oxygen vacancy in low-density amorphous InGaZnO4 (5.24 g/cm³), mean over samples | HISS + transition-state theory with r2SCAN prefactors (remark: a learned potential made the glass; not checked against measurements) | lg(D / cm² s⁻¹) at 100 °C for q = +2: -25.6 | lg(D / cm² s⁻¹) at 200 °C for q = +2: -20.3 | lg(D / cm² s⁻¹) at 300 °C for q = +2: -16.9 | lg(D / cm² s⁻¹) at 400 °C for q = +2: -14.5
oxygen vacancy (V_O) in amorphous indium zinc oxide with In:Zn = 1:1, 162-atom sample no. 6 | HSE06 + transition-state theory with r2SCAN prefactors (remark: a learned potential made the glass; not checked against measurements) | log10 D (cm²/s) at 100 °C, EF at the CBM, with trapping in charge state 0: -18.6 | log10 D (cm²/s) at 200 °C, EF at the CBM, with trapping in charge state 0: -15.2 | log10 D (cm²/s) at 300 °C, EF at the CBM, with trapping in charge state 0: -13.0 | log10 D (cm²/s) at 400 °C, EF at the CBM, with trapping in charge state 0: -11.5
interstitial H in amorphous In-Ga-Zn oxide (In:Ga:Zn = 1:3:6), 154-atom sample no. 1 | DD-PBE0 + transition-state theory with r2SCAN prefactors (remark: a learned potential made the glass; the activation energy is too high, to judge by measurements) | log10 D (cm²/s) at 100 °C, EF at the CBM, with trapping in charge state -1: -23.7 | log10 D (cm²/s) at 200 °C, EF at the CBM, with trapping in charge state -1: -18.9 | log10 D (cm²/s) at 300 °C, EF at the CBM, with trapping in charge state -1: -15.8 | log10 D (cm²/s) at 400 °C, EF at the CBM, with trapping in charge state -1: -13.6
H interstitial in 2:3:1 (In:Ga:Zn) amorphous In-Ga-Zn oxide, 174-atom sample no. 4 | HSE06 + transition-state theory with r2SCAN prefactors (remark: a learned potential made the glass; the activation energy is too high, to judge by measurements) | lg(D / cm² s⁻¹) at 100 °C for q = +1: -18.9 | lg(D / cm² s⁻¹) at 200 °C for q = +1: -15.4 | lg(D / cm² s⁻¹) at 300 °C for q = +1: -13.1 | lg(D / cm² s⁻¹) at 400 °C for q = +1: -11.5
oxygen vacancy in amorphous indium–gallium–zinc oxide (In:Ga:Zn atomic ratio 5:1:6), mean over samples | HSE06 (relaxed in HSE06) + transition-state theory with r2SCAN prefactors (remark: a learned potential made the glass; not checked against measurements) | log10 D (cm²/s) at 100 °C, EF at the CBM, with trapping in charge state 0: -18.2 | log10 D (cm²/s) at 200 °C, EF at the CBM, with trapping in charge state 0: -14.6 | log10 D (cm²/s) at 300 °C, EF at the CBM, with trapping in charge state 0: -12.3 | log10 D (cm²/s) at 400 °C, EF at the CBM, with trapping in charge state 0: -10.7
oxygen vacancy (V_O) in amorphous indium gallium oxide with In:Ga = 1:1, 180-atom sample no. 6 | DD-PBE0 + transition-state theory with r2SCAN prefactors (remark: a learned potential made the glass; not checked against measurements) | lg(D / cm² s⁻¹) at 100 °C for q = +2: -20.4 | lg(D / cm² s⁻¹) at 200 °C for q = +2: -16.1 | lg(D / cm² s⁻¹) at 300 °C for q = +2: -13.3 | lg(D / cm² s⁻¹) at 400 °C for q = +2: -11.3
oxygen vacancy (V_O) in amorphous gallium zinc oxide with Ga:Zn = 1:1, 162-atom sample no. 8 | DD-PBE0 + transition-state theory with r2SCAN prefactors (remark: a learned potential made the glass; not checked against measurements) | lg(D / cm² s⁻¹) at 100 °C for q = +2: -31.2 | lg(D / cm² s⁻¹) at 200 °C for q = +2: -24.5 | lg(D / cm² s⁻¹) at 300 °C for q = +2: -20.2 | lg(D / cm² s⁻¹) at 400 °C for q = +2: -17.2
an O vacancy in amorphous In-Ga oxide (In:Ga = 1:2), 180-atom sample no. 3 | r2SCAN + transition-state theory (remark: a learned potential made the glass; not checked against measurements) | log10 D (cm²/s) at 100 °C, EF at the CBM, with trapping in charge state 0: -14.8 | log10 D (cm²/s) at 200 °C, EF at the CBM, with trapping in charge state 0: -11.8 | log10 D (cm²/s) at 300 °C, EF at the CBM, with trapping in charge state 0: -9.9 | log10 D (cm²/s) at 400 °C, EF at the CBM, with trapping in charge state 0: -8.6